Y<sub>4</sub>PTe<sub>2</sub>S (P2/m) was studied in r2SCAN+rVV10, where its V<sub>zz</sub> at the P nucleus equals 0.23 ×10²¹ V/m², its η<sub>Q</sub>(P) equals 0.81, its V<sub>zz</sub> at the S nucleus equals 0.53 ×10²¹ V/m², its η<sub>Q</sub>(S) equals 0.31, its absolute value of eQV_zz/h at the sulfur nucleus equals 0.889 MHz and its highest NQR transition frequency for S equals 0.452 MHz.